GaAl (R-3m) by PET-OMAD-S (machine-learned potential) → E_f 0.02 eV atom⁻¹
Pb2LaNaO6 (I-42m) by SevenNet-l3i5+D3(BJ) (machine-learned potential) → E_f -1.65 eV atom⁻¹
HfCrSb2 (P-3m1) by SevenNet-l3i5 (machine-learned potential) (remark: not the ground state) → E_f -0.22 eV atom⁻¹
SrAg2Sn2 (I4/mmm) by revPBE → E_f -0.35 eV atom⁻¹
Ga3AsSb2 (Imm2) by PBEsol → E_f -0.17 eV atom⁻¹
Co5Ag6Al (P3m1) by PBE → E_f 0.25 eV atom⁻¹
GeSi9 (I-4) by PBE → E_f 0.00 eV atom⁻¹
Os2NbMgC4 (P4mm) by LDA (remark: doubtful: it includes the strain energy of another functional's geometry) → E_f 0.53 eV atom⁻¹
Co3V9Ge7 (P-6) by PBE → E_f -0.25 eV atom⁻¹
ZnCdS2 (R3m) by PBE → E_f -0.71 eV atom⁻¹
KZnInH6 (P-6m2) by PBEsol → E_f 0.20 eV atom⁻¹
ScLuYLaO6 (R3) by MACE-MPA-0 (machine-learned potential) → E_f -3.63 eV atom⁻¹
In2GaSbAs2 (I-4m2) by r2SCAN+rVV10 (remark: doubtful: it includes the strain energy of another functional's geometry) → E_f -0.26 eV atom⁻¹
SnWS2Se2 (P3m1) by PW91 (remark: doubtful: it includes the strain energy of another functional's geometry) → E_f -0.29 eV atom⁻¹
Ge2Al2S5 (P-3m1) by PBE (remark: doubtful: it includes the strain energy of another functional's geometry) → E_f -0.62 eV atom⁻¹
VTaS5 (P2/m) by WC (remark: doubtful: it includes the strain energy of another functional's geometry) → E_f -0.63 eV atom⁻¹
LiCd3 (P63/mmc) by PET-OMat-S (machine-learned potential) → E_f -0.19 eV atom⁻¹
ZrHfSi2O8 (Pm) by PBEsol → E_f -3.10 eV atom⁻¹
Zn3Cd5S4Se4 (Cm) by r2SCAN → E_f -0.78 eV atom⁻¹
VBiAs2Cl2 (P-6m2) by PBE+D3(BJ) → E_f -0.17 eV atom⁻¹
CrNb3Hf3N7 (Cm) by PBE (remark: doubtful: it includes the strain energy of another functional's geometry) → E_f -1.38 eV atom⁻¹
rutile TiO2 (P42/mnm) by PBE → E_f -3.03 eV atom⁻¹; vs experimental value: formation enthalpy = -945 kJ/mol (rutile, 298 K)
Zn3S2Se (P3m1) by PBE → E_f -0.77 eV atom⁻¹
AgMgPO4 (Cmcm) by PBEsol → E_f -2.06 eV atom⁻¹
Sn2MoTaS8 (Pmm2) by LDA (remark: doubtful: it includes the strain energy of another functional's geometry) → E_f -0.55 eV atom⁻¹
In4PAs3 (P-43m) by r2SCAN → E_f -0.38 eV atom⁻¹
Nb2CGe (R-3m) by PBEsol (remark: doubtful: it includes the strain energy of another functional's geometry) → E_f -0.51 eV atom⁻¹
CdAu3 (Fm-3m) by PET-OMat-S (machine-learned potential) → E_f -0.11 eV atom⁻¹
PdPt3GeSi3 (Pm) by r2SCAN (remark: doubtful: it includes the strain energy of another functional's geometry) → E_f -0.59 eV atom⁻¹
Ga4PAs2Sb (I-42m) by PBEsol → E_f -0.27 eV atom⁻¹
TlSr (Pm-3m) by WC → E_f -0.56 eV atom⁻¹
Si2GeP4 (P21/m) by RPBE (remark: doubtful: it includes the strain energy of another functional's geometry) → E_f 0.16 eV atom⁻¹